Simulation summary

formula & symmetry & system & theory & calculated band gap [eV] & experiment \\
\hline
CaIn(OH)S$_{2}$ & R-3m & - & an optimally tuned hybrid with spin-orbit coupling & 3.40 & - \\
GdYBi$_{16}$As$_{6}$Te$_{18}$ & P1 & - & HSE & 0.52 & - \\
Cs$_{2}$SiTe$_{3}$ & C2/m & - & HSE & 1.86 & - \\
cesium sodium lanthanum hydride (Cs₂NaLaH₆) & Fm3̄m & - & HSE & 3.23 & - \\
Ge$_{7}$SbO$_{15}$F & P1 & - & HSE & 4.49 & - \\
RbY$_{2}$Ti$_{2}$TaO$_{10}$ & P2$_{1}$/c & - & HSE & 4.72 & - \\
TlAg$_{6}$Cu$_{6}$Al$_{11}$S$_{24}$ & P1 & - & r2SCANh & 0.99 & - \\
Hf2FeIr5B2 & P4/mbm & - & r²SCAN & 0.00 & - \\
diniobium carbide & P-3m1 & - & r²SCAN & 0.00 & NbC0.5 (alloy, orthorhombic): band gap = 0 eV (a metal, no gap) \\
Ba$_{2}$SiTe$_{2}$S$_{2}$ & P2$_{1}$/m & - & HSE & 2.29 & - \\
Sc5PbB8Bi & P3m1 & no spin & r2SCAN+rVV10 & 0.00 & - \\
Ac2SbN & P4/nmm & - & HSE & 0.37 & - \\